1. La2Mn2O3Te2 (Immm): TASK theoretical band gap 2.08 eV
2. MgZnSi2As4 (Pc): HSE06 theoretical band gap 1.83 eV
3. InPOS3 (P1), on the lattice of GaPOS3: TASK theoretical band gap 3.46 eV
4. rhombohedral HgIn2Se2 (R-3m): MN15 theoretical band gap 2.64 eV
5. rhombohedral Cl6Cu2InTl (R-3), at p = 1 GPa: SCAN0 theoretical band gap 4.00 eV
6. orthorhombic AsB5PSb3 (Imm2), at p = 1 GPa: PBEsol+D3 (remark: doubtful: the gap is so narrow that the bands may be crossed or inverted) theoretical band gap 0.04 eV
7. tetragonal AuCaGeZn2 (I4mm): HSE06 theoretical band gap 0.00 eV
8. tetragonal Al2As3Ga (I-4m2), at p = 2 GPa: GW (G0W0@r2SCAN) theoretical band gap 1.99 eV